Computed values

The point defect In(Au) in Ni₂AuSe₃ (P3̄m1) (on 1 of 6 sublattice sites) was studied in r2SCAN+SOC (remark: doubtful: it includes the strain energy of another functional's geometry), where its ΔE_sub equals -1.33 eV.

The (110) surface plane of Ca₂PdAu (Fm3̄m) (slab thickness = 7.5 Å) was studied in HISS+SOC, where its vacuum work function equals 3.07 eV.

Mn substituting for Sn in rutile SnO2 (P42/mnm) (1 in 8) was studied in DFT-r2SCAN, where its total spin moment m_s of the cell equals 3 Bohr magnetons and its highest spin magnetic moment among all atomic sites equals 2.706 Bohr magnetons.

NbWPd2Si2 (P21/m) was studied in vdW-DF-cx, where its density of states within about 0.4 eV of the Fermi energy equals 0.479 states/eV per atom.

Within DFT-r2SCAN, a neutral I vacancy in Tl2SeI4 (I4/mmm) (28-atom cell) is found to have an avg. 1NN radial relaxation around the defect (+ outward, − inward) of -0.131 angstrom and a maximum host-atom displacement Δr_max of 0.198 angstrom.

Within DFT-HSE06, the point defect C(N) in NbO-type molybdenum mononitride (on 1 of 12 sublattice sites) is found to have a density of states within about 0.4 eV of the Fermi energy of 0.282 states/eV per atom.

The (112̄0) surface plane of TiTa₂WN₄ (P3m1) (slab thickness = 7.2 Å) was studied in DFT-HSE06, where its calculated band gap E_g equals 0.00 eV.

Within r2SCAN+rVV10, Sc₅MnCu₄ (P4/mmm) is found to have a density of states within about 0.2 eV of the Fermi energy of 0.805 states/eV per atom, a spin polarization ratio near the Fermi energy of -17.94 % and a highest spin magnetic moment among all atomic sites of 3.716 Bohr magnetons.

W substituting for Zr (site 2 of 2) in Hf4Zr3N8 (C2/m) (1 in 6) was studied in DFT-HSE06, where its density of states within about 0.4 eV of the Fermi energy equals 0.199 states/eV per atom.

A nanosheet of Fe₂Te (P3̄m1) (1-layer-thick film) was studied in DFT (LDA), where its total magnetic moment per atom equals 0.86 Bohr magnetons per atom.

Within optB88-vdW, the (010) surface plane of Mg₂Rh₃Si (Cmmm) (slab thickness = 19.0 Å) is found to have a density of states within about 0.2 eV of the Fermi energy of 0.334 states/eV per atom.

Within HISS, the (110) surface plane of Rb₂Ni₃S₄ (Fmmm) (slab thickness = 7.5 Å) is found to have an ionization potential (IP) of 3.95 eV.